Computed values

Within PBEsol + Landauer transport, the Cu-decorated (21-31) twin boundary of hcp-Ru (on Ru sites, solute coverage 1.07 atoms/nm²) (remark: the same calculation in r2SCAN missed its lab check on pure metals' clean boundaries; may not be converged) is found to have an excess specific resistance relative to the clean boundary of 0.038 fΩ m², a specific resistance (resistance × area) of 0.805 fΩ m², a 1 − T̄ (T̄ = mean electron transmission probability) of 54.9 % and a Landauer conductance divided by cross-sectional area of 0.6818 ×10¹⁵ S/m².
The nearest metal to an H on metal at an O vacancy holding two H (charge +2) in amorphous InGaZnO4 (cooled at 3 K/ps) was studied in HSE06 on r²SCAN geometries (remark: such values missed their lab check; a learned potential made the glass; some sites include a lasting rearrangement of the glass), where its gallium-71 quadrupolar coupling magnitude C_Q averaged across 5 sites where the atom is gallium equals 15.6 MHz, its absolute ⁷¹Ga C_Q (lowest of 5 sites where that metal is Ga) equals 8.4 MHz, its maximum magnitude of C_Q(⁷¹Ga) over 5 such Ga sites equals 25.0 MHz and its std. dev. (1σ) of abs(C_Q) for ⁷¹Ga over 5 sites where the atom is Ga equals 6.0 MHz.
Within harmonic transition-state theory on r²SCAN+rVV10//rev-vdW-DF2, SiH2CH3* → SiHCH3* + H* on Si-terminated TiSi(210) (b < c < a) (remark: the same calculation in rev-vdW-DF2 missed its lab check on barriers) is found to have a base-10 logarithm of the forward reaction rate constant in s⁻¹ at 200 °C of 10.6, a base-10 logarithm of the forward reaction rate constant in s⁻¹ at 300 °C of 11.1, a base-10 logarithm of the forward reaction rate constant in s⁻¹ at 400 °C of 11.4 and a base-10 logarithm of the per-site reverse rate constant in s⁻¹ at 300 °C and unit coverages of 12.2.
an isolated Al⁰–Si⁰ atom pair (lowest state found, referenced to the free atoms) was studied in scalar-relativistic MP2 (remark: not checked against measurements), where its interaction energy at a separation of 0.9 Å equals 72.03 eV, its interaction energy at a separation of 1 Å equals 49.22 eV, its interaction energy at a separation of 1.1 Å equals 34.57 eV, its interaction energy at a separation of 1.2 Å equals 24.57 eV, its interaction energy at a separation of 1.3 Å equals 17.26 eV and its interaction energy at a separation of 1.4 Å equals 11.55 eV.
CCHNC(ads) → CHC(ads) + CN(ads) on Ni(111) was studied in harmonic transition-state theory on RPBE//rev-vdW-DF2, where its base-10 logarithm of the forward reaction rate constant in s⁻¹ at 200 °C equals 0.9, its base-10 logarithm of the forward reaction rate constant in s⁻¹ at 300 °C equals 3.2, its base-10 logarithm of the forward reaction rate constant in s⁻¹ at 400 °C equals 4.8 and its base-10 logarithm of the per-site reverse rate constant in s⁻¹ at 300 °C and unit coverages equals 3.8.
an isolated Al⁰–Xe⁰ atom pair (lowest electronic state found, head-on collision, vs. center-of-mass energy) was studied in scalar-relativistic r²SCAN (remark: not checked against measurements), where its distance of closest approach at 1000 eV equals 0.553 Å and its distance of closest approach at 3000 eV equals 0.3698 Å.
an adlayer of atomic Si on Si-terminated NbSi2(10-12) (1.53 nm² cell) was studied in optB88-vdW//rev-vdW-DF2 (remark: not checked against measurements), where its E_f per adsorbate at 0.7 nm⁻² (average, referenced to SiH4(g) and H2(g)) equals -0.25 eV, its E_f per adsorbate at 7.8 nm⁻² (average, referenced to SiH4(g) and H2(g)) equals -0.18 eV, its E_f per adsorbate at 9.8 nm⁻² (average, referenced to SiH4(g) and H2(g)) equals -0.12 eV, its E_f per adsorbate at 11.7 nm⁻² (average, referenced to SiH4(g) and H2(g)) equals -0.07 eV and its E_f per adsorbate at 13.7 nm⁻² (average, referenced to SiH4(g) and H2(g)) equals -0.05 eV.
NiAs-type SnCu (space group #194) (monocrystalline with (0001) top facet, current flow along [11-20], zero surface specularity) was studied in r²SCAN + a Boltzmann size-effect model (remark: not checked against measurements; its bulk resistivity comes from a calculation that missed its lab check), where its resistivity of a 5 nm wide square wire at 295 K equals 24.8 micro-ohm cm, its resistivity of a 10 nm wide square wire at 295 K equals 15.0 micro-ohm cm and its resistivity of a 20 nm wide square wire at 295 K equals 10.0 micro-ohm cm.
Within DFT-HSE06, a substitutional nitrogen impurity (N_O) in amorphous In-Ga-Zn-O of composition In:Ga:Zn = 5:1:6 (Fermi level at E_c, reference states 1/2 N2 and 1/2 O2, first shell of the O site before defect formation: In 2.03 Å, Zn 2.05 Å, In 2.09 Å, Zn 2.44 Å) (remark: a learned potential made the glass; not checked against measurements, and a related check on crystals missed; one site in one model) is found to have a formation energy in charge state +1 of 5.01 eV and a formation energy in charge state -1 of 4.39 eV.
the sublimation 1/4 Zn4(C6H10NO2)4(Me)4(s) → ZnC7H13NO2(g) (C6H10NO2 has SMILES O=C([O-])N1CCCCC1) (P42/n phase, molecular solid, 2 formula units in each primitive cell) was studied in rev-vdW-DF2 (remark: this method missed its lab check on differences between like compounds; this functional's sublimation energies depend on the pseudopotentials), where its sublimation energy excluding zero-point and thermal contributions equals 131.7 kJ mol⁻¹ and its Δ_subH at 298 K (approximated by static Δ_subE − 2RT) equals 126.7 kJ mol⁻¹.
Within B2GP-PLYP-D3(BJ)//ωB97X-D3(BJ), the gas-phase dissociation RuCpEt(CO) → RuCpEt + CO (remark: not checked against measurements) is found to have a 0 K bond dissociation energy of 2.47 eV.
the uncharged aqueous species [Ir(OH)3(H2O)3] (singlet with an octahedral ligand arrangement) was studied in ωB97M-V/SMD//B3LYP-D4 with 12 explicit outer waters, where its average summed intrinsic atomic orbital charge of the outer-sphere waters equals -0.13 e.
Within r²SCAN + T-matrix and Boltzmann transport, V on Si's site in zinc-blende GeSi (space group F-43m) (ordered model, charge -1, 2 unpaired electrons, no free-carrier scattering, 1e20 defects/cm³) (remark: this method missed its lab check on dopants that give free carriers; leaves out scattering by the defect's spin or reorientation; the real, disordered material conducts heat much less well) is found to have a mean phonon-defect scattering rate at 0.5 THz (force-constant perturbation only) of 0.025 ns⁻¹, a mean phonon-defect scattering rate at 1 THz (force-constant perturbation only) of 0.44 ns⁻¹, a mean phonon-defect scattering rate at 1.5 THz (force-constant perturbation only) of 2.9 ns⁻¹, a mean phonon-defect scattering rate at 2 THz (force-constant perturbation only) of 16 ns⁻¹, a mean phonon-defect scattering rate at 3 THz (force-constant perturbation only) of 130 ns⁻¹ and a mean phonon-defect scattering rate at 4 THz (force-constant perturbation only) of 66 ns⁻¹.
Within RPBE on rescaled r²SCAN geometries, a free-standing 1.1 nm thick (100) film of Mo (space group Im-3m) (7 atomic layers, with 10.1 H atoms/nm² adsorbed in an ordered layer on the top face, 300 K, current along [001]) (remark: not checked against measurements) is found to have a conductance per unit width in the ballistic limit (Fermi energy shifted by -0.2 eV) of 11.0 G₀/nm, a conductance per unit width in the ballistic limit (Fermi energy shifted by -0.1 eV) of 11.8 G₀/nm, a conductance per unit width in the ballistic limit (Fermi energy shifted by +0.1 eV) of 12.8 G₀/nm and a conductance per unit width in the ballistic limit (Fermi energy shifted by +0.2 eV) of 12.5 G₀/nm.
4L-MoSe2 in the AbA-BcB-CbC-BcB configuration (stacking sequence read from the bottom up, capital letters denote anions) was studied in HSE06-D3(BJ) on r²SCAN+rVV10 geometries (remark: not checked against measurements), where its electrostatic potential offset between vacuum plateaus (top minus bottom) equals -47.3 mV and its vertical 2D polarization (up is positive) equals -0.419 pC/m.
Within PBEsol on r²SCAN geometries, the model's 21 N atoms bonded to five Ti in the electrode in a stack of amorphous HfO2 between TiN(001) electrodes with 5.2 more O per nm² (remark: atoms' shifts narrowly missed their lab check; one small model of the interface; the stack has a lower, rebuilt form) is found to have an average initial-state shift of the nitrogen 1s binding energy with respect to its mean value inside the electrode of -0.75 eV, a lowest N 1s binding energy shift without final-state screening, with zero at the mean line in the electrode interior of -0.91 eV and a highest nitrogen 1s core-level binding-energy shift (initial state) from the average over the interior of the electrode of -0.41 eV.
A molybdenum interstitial defect (Mo_i) in ordered Ge0.25Si0.75 (space group #115) (atomically ordered alloy, each species in equilibrium with its pure elemental phase) was studied in DFT-HSE06 (remark: a lower state may be missing; a hybrid suits this metal reservoir poorly; not checked against measurements), where its formation energy ΔE_f with the Fermi level at the center of the bandgap equals 2.50 eV, its stable charge state q at midgap E_F equals 0.00 e, its formation energy (charge +1, Fermi level at VBM) equals 2.19 eV and its formation energy (charge 0, Fermi level at VBM) equals 2.50 eV.
Within DFT-r2SCAN, Lu-doped polar orthorhombic ZrO2 (Pca2₁) with Lu on 6.25% of cation sites and charge-compensating vacancies on 1.56% of O sites ((001) film, biaxial strain ε = -2%, one quasi-random cation arrangement in a Zr30Lu2O63 cell) (remark: not checked against measurements) is found to have an ε_r^S (static, mean) of 24.0, an out-of-plane static dielectric constant at fixed strain of 27.5, a mean electronic dielectric constant of 4.97, a κ along the long axis a (static, fixed strain) of 20.2, an ε_22^S (static) of 24.3 and an ε_c at fixed strain (static, polar axis) of 27.5.
Within r²SCAN+rVV10, the reaction P=O + H2O → P(OH)-OH of one molecule with one P=O bond in B/P co-doped amorphous silica (3 B and 2 P per 14 Si, Si28B6P4O75 supercell) (at one 1.45 Å bond picked as typical, with the attacked P bonded to O at 1.45, O at 1.57, O at 1.57 and O at 1.58 Å, and the double bond's O to P at 1.45 Å, the 1st of 2 such) (remark: barely checked against measurements; the glass is a bond-switching model; other bonds change too; probably about 0.2 eV too low, to judge by coupled cluster on molecules; includes the molecule's move from another atom, where it may react more easily) is found to have a ΔE‡ relative to the molecule's lowest minimum beside the bond of 1.50 eV.
Within r²SCAN+rVV10 with HSE06 band edges, interstitial Ti in ZnTe (space group F-43m) (remark: a lower state may be missing; spin-orbit coupling matters here, and is left out; less sure for a partly filled d or f shell) is found to have an ε(+2/+1) − E_v of 0.74 eV and an E_c − ε(+2/+1) of 1.58 eV.
Within ωB97M-V//ωB97X-D3(BJ), the dissociation of WF2Cl into WFCl and F in the gas phase (remark: not checked against measurements; a ground state's spin is unsure) is found to have a 0 K bond dissociation energy of 5.36 eV.
Within ωB97M-V//ωB97X-D3(BJ), MoFCl⁺ → Cl⁺ + MoF in the gas phase (remark: not checked against measurements) is found to have an energy of dissociation at 0 K of 8.33 eV.
Within DFT-HSE06, a molybdenum atom occupying a silicon lattice site (Mo_Si) in 3C-silicon carbide (lowest formation energy configuration for each q) (remark: not checked against measurements) is found to have a minimum principal component of the elastic dipole tensor, charge state +1, Fermi level at the valence band maximum (positive for expansion) of 7.4 eV, a middle principal elastic dipole moment at charge +1, Fermi level at VBM (sign convention: positive expands the crystal) of 7.4 eV and a largest principal elastic dipole component, q = +1, Fermi level referenced to and set at the VBM (positive sign for lattice dilation) of 10.6 eV.
Ge on Si's site next to a vacancy of O in α-quartz SiO2 (space group P3221) (charge -1, spin 1/2, about C1 symmetry, nucleus: O with 2 Si at 1.60 to 1.66 Å, 3.45 Å from the atom with the most spin) was studied in DFT-HSE06 (remark: a lower, rearranged state exists), where its site-projected net spin of p character (PAW sphere) equals 0.006 electrons.
Within RPBE-D3(0) on r²SCAN+rVV10 geometries, a single B atom on a pristine freestanding hexagonal SiO2 bilayer (at its deepest site) is found to have a total magnetization of 1 μB.
polar orthorhombic HfO2 (space group 29) with a cation-site Sn fraction of 6.25% ((001) film, biaxial strain ε = +2%, one quasi-random cation arrangement in a Hf30Sn2O64 cell) was studied in r²SCAN+rVV10, where its mean Bader charge on Sn atoms equals 2.58 e, its mean Bader charge on Hf atoms equals 2.74 e and its mean Bader charge on O atoms equals -1.36 e.
Within transition-state theory on HSE06-D3(BJ)//r²SCAN+rVV10, the reaction GeH4 → GeH3* + H* on bare Si(100), with buckled dimers (p(2×2)) (1.18 nm² cell, gas at 10 Pa) (remark: r2SCAN+rVV10 missed its lab check on sticking probabilities; a lower path may exist) is found to have a lg(r_net / s⁻¹) per site, competing pathways excluded, T = 150 °C of 3.6, a lg(r_net / s⁻¹) per site, competing pathways excluded, T = 250 °C of 3.2, a lg(r_net / s⁻¹) per site, competing pathways excluded, T = 350 °C of 3.0 and a lg(r_net / s⁻¹) per site, competing pathways excluded, T = 450 °C of 2.9.
gaseous CuC10H21N2 in the saturated vapor over solid Cu2(C10H21N2)2 (C10H21N2 has SMILES CCC(C)N=C(C)[N-]C(C)CC) (molecular crystal, SG C2/c, 2 f.u./primitive cell, disordered structure treated as ordered) was studied in r²SCAN-D4//rev-vdW-DF2 (remark: the same calculation in rev-vdW-DF2 missed its lab check on differences between like compounds; melting and decomposition are ignored; this method overstates metal-organics' vapor pressures, on average over tenfold; the crystal's structure is less sure, from a coarse mesh; a very soft mode may overstate the entropy and pressure), where its vapor mole fraction y_i at P_sat = 1 Torr equals 6.2e-23.
cation–anion codoped Pca2₁ Hf0.5Zr0.5O2 (Gd on 3.12% of cation sites, F on 1.56% of anion sites) (no applied stress, one SQS realization with cell contents Zr16Hf15GdO63F) was studied in r²SCAN+rVV10, where its mean BEC of Gd equals 4.03 e, its mean BEC of Hf equals 5.24 e, its mean BEC of Zr equals 5.32 e, its mean BEC of O equals -2.64 e and its mean BEC of F equals -1.57 e.
Within DFT-HSE06, an iron atom occupying a hafnium lattice site (Fe_Hf) in monoclinic hafnia (charge +1, spin 5/2, about C1 symmetry, nucleus: Hf with 7 O at 2.04 to 2.25 Å, 3.13 Å from the atom with the most spin) (remark: hardly checked against measurements for such a metal; the isotropic part lacks core polarization) is found to have a ¹⁷⁷Hf A-tensor eigenvalue of smallest magnitude of 2.90 MHz, a ¹⁷⁷Hf HFC principal value A_ii (second largest in magnitude) of 3.36 MHz and a ¹⁷⁷Hf principal hyperfine coupling constant (largest in magnitude) of 4.33 MHz.
InAuY (space group #189) (r2SCAN-relaxed structure) was studied in DFT-HSE06, where its (ρ₀λ)_a, constant mean free path equals 66.5 ×10⁻¹⁶ Ω m², its product of bulk resistivity and electron mean free path for current along c, with constant mean free path equals 10.6 ×10⁻¹⁶ Ω m² and its resistivity × mean free path (constant MFP, based on direction-averaged conductivity) equals 24.2 ×10⁻¹⁶ Ω m².
Within RPBE + transition-state theory with a kT/h prefactor, host Al-O bond close to the interface of an amorphous Al2O3 film on amorphous In3GaZn2O8 (2.8 Å into the amorphous Al2O3 from interface 2, total charge 0, reaction: Al-O + H2 → Al-H + H-O) (remark: one path at one site in one model; not checked against measurements) is found to have a log10(k_forward [s⁻¹]), ZPE included, at 125 °C of 3.4 and a log10(k_forward [s⁻¹]), ZPE included, at 400 °C of 7.5.